Q: What does r2SCAN give for a Ga dangling bond with three N back-bonds and added SH near the SiO2 interface on the polar faces of GaN (0.6 Å deep in GaN, interface 1, Ga-face (0001) GaN/SiO2) (remark: one site in one model; the site was built around H, so may be tight; a lower structure may be missing; the passivant also bonds to other atoms; a nearby site is lower; a lower state of another sort isn't counted; its depth differs with its charge; not checked against measurements)?
A: The passivation reaction energy (negative if exothermic) exchanging atoms with orthorhombic S8 and H2 molecules (Fermi level at mid-gap of GaN) is -0.41 eV and the passivation energy ΔE_pass with H2S as precursor and 1/2 H2 as by-product (negative = exothermic), E_F at midgap of GaN is -0.13 eV.

Q: What does HSE06 give for SH-decorated Ge dangling bond with three Ge back-bonds near the HfO2/Ge(001) interface (bottom interface Ge(001)/HfO2, no. 2, 0.6 Å on the Ge side) (remark: one site in one model; the site was built around H, so may be tight; a lower structure may be missing; the passivant also bonds to other atoms; includes a wider rearrangement of the stack; a nearby site is lower; a lower state of another sort isn't counted; its depth differs with its charge; not checked against measurements)?
A: The passivation reaction energy (negative if exothermic) exchanging atoms with orthorhombic S8 and H2 molecules (Fermi level at mid-gap of Ge) is -1.37 eV and the energy change on passivation by H2S, giving off 1/2 H2, with the Fermi level at the centre of the germanium band gap (negative if energy is released) is -0.95 eV.

Task: estimate the HISS result for a Si dangling bond (backed by three C) with added SH near the interface of Al2O3 on 4H-SiC(0001) (0.9 Å deep in 4H-SiC, interface 1, Si-face (0001) 4H-SiC/Al2O3) (remark: one site in one model; the site was built around H, so may be tight; a lower structure may be missing; the passivant also bonds to other atoms; a nearby site is lower; a lower state of another sort isn't counted; its depth differs with its charge; not checked against measurements).
Answer: passivation reaction energy (negative if exothermic) exchanging atoms with orthorhombic S8 and H2 molecules (Fermi level at mid-gap of 4H-SiC) -0.02 eV and passivation reaction energy (negative if exothermic) from H2S, releasing 1/2 H2, Fermi level at mid-gap of 4H-SiC 0.48 eV

Q: What does r2SCAN give for a Ga dangling bond (backed by two As and one O) with added SH near the interface of Al2O3 on Ga-terminated GaAs(001) (0.7 Å into the GaAs from interface 1, the upper cation-terminated (001) face of GaAs against Al2O3) (remark: one site in one model; the site was built around H, so may be tight; a lower structure may be missing; the passivant also bonds to other atoms; not checked against measurements)?
A: The passivation reaction energy (negative if exothermic) exchanging atoms with orthorhombic S8 and H2 molecules (Fermi level at mid-gap of GaAs) is -0.98 eV and the passivation energy ΔE_pass with H2S as precursor and 1/2 H2 as by-product (negative = exothermic), E_F at midgap of GaAs is -0.70 eV.